DFT results

N12 predicts that trigonal CuMoF6 (No. 147) (remark: doubtful: it includes the strain energy of another functional's geometry) has an energy relative to the R-3 order of 234.5 meV/atom.
DFT-PBEsol predicts that rhombohedral CdIn2SiO6 (No. 146) (R3 site ordering, fraction of unlike pairs = 38%) has an energy relative to the R-3 order of 9.623 meV/atom.
OFR2 predicts that trigonal Hf6NO (No. 147) (remark: doubtful: it includes the strain energy of another functional's geometry) has an energy relative to the R-3 order of 3.906 meV/atom.
optPBE-vdW predicts that trigonal BiInF6 (No. 143) (remark: doubtful: it includes the strain energy of another functional's geometry) has an energy relative to the R-3 order of 2.303 meV/atom.
DFT-PBEsol predicts that trigonal CuSbF6 (copper(I) hexafluoroantimonate) (No. 156) (remark: doubtful) has an energy relative to the R-3 order of 46.07 meV/atom.
DFT (r2SCAN) gives CdHfO3 (R3c) (R3 order with 100% unlike pairs) an energy relative to the R-3 order of -6.971 meV/atom.
DFT (r2SCAN) predicts that trigonal AuAgF6 (No. 143) (remark: doubtful: two programs disagree under PBEsol) has an energy relative to the R-3 order of 53.92 meV/atom.
DFT (r2SCAN) predicts that NiRhF6 (P-3) (remark: doubtful) has an energy relative to the R-3 order of 47.15 meV/atom.